DFT results

r²SCAN run on La9Ni2As8 [R-3m, #166] finished: net magnetic moment = 0.0 μB per atom
GGA-PBE run on PrRu3B2 [P6/mmm] finished: density = 9.42 g/cm³, energy above competing phases = 33 meV/atom, states at Fermi level = 0.63 per eV per atom
r²SCAN run on CuFe2O4 [R3m, #160] (remark: the magnetic order is undecided) finished: largest atomic moment = 3.80 μB, magnetisation = 0.00 T, size of the spin polarisation at Fermi level = 0.0 % [expt.: CuFe2O4 (inverse spinel): saturation magnetisation 0.17 T]
r²SCAN run on NiIrZnGa [R-3m, #166] finished: formation energy = -0.4 eV per atom
GGA-PBE run on Ir2FeGa [Fm-3m, #225] finished: largest atomic moment = 3.15 μB, magnetisation = 0.90 T, size of the spin polarisation at Fermi level = 79 %, lead of parallel spins over the best other order = 17 meV per magnetic atom
GGA-PBE run on TlSr2I5 [Cc] finished: density = 4.19 g/cm³, energy above competing phases = 25 meV/atom, cohesive energy = 2.92 eV/atom [expt.: TlSr2I5 (P21/c): density 5.32 g/cm³ (doped with 1% Eu)]
r²SCAN+rVV10 run on RhC4N3 [Fmmm] finished: net magnetic moment = 0.0 μB per atom
r²SCAN run on CaAgP [P-62m, #189] finished: density = 4.98 g/cm³, energy above competing phases = -21 meV/atom, cohesive energy = 3.66 eV/atom
r²SCAN+rVV10 run on Sr3CrSbO3 [P6_3/m, #176] finished: largest atomic moment = 2.20 μB, magnetisation = 0.00 T, lead of parallel spins over the best other order = -358 meV per magnetic atom
r²SCAN+U run on KNaNi2F6 [Fm-3m] finished: net magnetic moment = 0.0 μB per atom
r²SCAN run on Ti2Co [Fd-3m, #227] finished: volume = 15 Å³ per atom
r²SCAN+rVV10 run on AlGeSe [P63mc] finished: mass that the first step gives off as Se = 44.2 %
r²SCAN run on BaGeN2 [I-42d, #122] finished: density = 6.26 g/cm³, energy above competing phases = 60 meV/atom, cohesive energy = 4.50 eV/atom
r²SCAN+rVV10 run on Sr3MnCrN4 [C2] finished: formation energy = -0.9 eV per atom
GGA-PBE run on LuNiP [Pnma, #62] finished: volume = 15 Å³ per atom
r²SCAN run on RhPtGa2 [P2_1, #4] finished: theoretical band gap = 0.0 eV
r²SCAN run on Nb2Ni3CdSn3 [C222, #21] finished: density = 8.41 g/cm³, energy above competing phases = 3 meV/atom, cohesive energy = 4.44 eV/atom
HSE run on Rb2NaAu3As2 [R3m] finished: theoretical least direct gap = 1.26 eV
DD-r²SCANH with spin-orbit coupling run on FrBaCl3 [I4/mcm, #140] finished: excess of the least direct gap over the band gap by DD-r2SCANH = 0.01 eV
r²SCAN+rVV10 run on Cs3HgCl5 [P2221] finished: volume = 33 Å³ per atom
r²SCAN+U run on Ca9FeO10 [R-3m] finished: density = 3.59 g/cm³, energy above competing phases = 15 meV/atom
r²SCAN+U run on Pb2Mn7O9 [Immm] finished: volume = 13 Å³ per atom
r²SCAN+U fit to orders, Monte Carlo run on Cs2AgFeF6 [Fm-3m], transition: Néel finished: Néel temperature by the fit to orders = 4 K
HSE run on DyAgGe [P-62m] (remark: 4f levels left out) finished: theoretical band gap = 0.0 eV